{"formula": "ordered AlP0.5As0.5", "sg": "R3m, rhombohedral", "case": "at 1 GPa", "xc": "SCAN", "calculated band gap [eV]": 1.69}
{"formula": "Ca2Mn2N", "sg": "P4/mmm", "case": "+1% biaxial strain in the (001) plane", "xc": "DFT (PBEsol)", "calculated band gap [eV]": 0.00}
{"formula": "InBP2", "sg": "R3m, rhombohedral", "case": "(0001) in-plane biaxial strain of +2.4%", "xc": "DFT (PBEsol)", "remark": "doubtful: the gap is so narrow that the bands may be crossed or inverted", "calculated band gap [eV]": 0.08}
{"formula": "SnSi2O6", "sg": "C222, orthorhombic", "case": "at 4 GPa", "xc": "HSE03", "calculated band gap [eV]": 4.82}
{"formula": "ordered W0.25Mo0.75", "sg": "P2/m, monoclinic", "case": "uniaxial strain ε = +4.5% along [100]", "xc": "rVV10", "calculated band gap [eV]": 0.00}
{"formula": "CSi9", "sg": "I-4", "case": "+4.5% shear strain between [100] and [001]", "xc": "DFT (PBEsol)", "calculated band gap [eV]": 0.26}
{"formula": "Sr2ScNbO6", "sg": "Amm2", "case": "+3% biaxial strain in the (010) plane", "xc": "HSEsol", "remark": "doubtful: the step to a band edge, which was taken from another method's bands, may not hold here", "calculated band gap [eV]": 3.14}
{"formula": "Ti3Zr2HfN6", "sg": "P3m1, trigonal", "case": "(11-20) in-plane biaxial strain of +0.5%", "xc": "DFT (PBE)", "calculated band gap [eV]": 0.00}
{"formula": "ordered Hf0.2Zr0.8O2", "sg": "I4/m, tetragonal", "case": "+1.5% biaxial strain in (001), no Poisson relaxation", "xc": "HSE06@PBE", "calculated band gap [eV]": 5.20}
{"formula": "wurtzite GaN", "sg": "P63mc", "case": "at 2.5 GPa", "xc": "PBE0@PBE", "calculated band gap [eV]": 3.69, "measured": "GaN (hexagonal, P63mc) at ambient pressure: band gap 3.4 eV"}
{"formula": "TaLaMg2O6", "sg": "C2/m, monoclinic", "xc": "SCAN", "calculated band gap [eV]": 3.64}
{"formula": "ordered K0.5Na0.5CrSe2", "sg": "C2/m, monoclinic", "case": "ferromagnetic (100) planes stacked antiferromagnetically", "xc": "HSEsol", "calculated band gap [eV]": 1.74}